According to HSE06-D3(BJ)//r2SCAN+rVV10 with a CCSD(T) cluster correction, the reaction SiCl2(g) + Cl* → SiCl3* (insertion in a surface bond) at a surface Si atom on Si(111) surface covered with adsorbed chlorine (in-plane supercell area 1.15 nm²) (remark: not checked against measurements) has an E_ads before reaction (negative = bound) of -0.33 eV and an energy of reaction, from isolated reactants to product of -0.83 eV.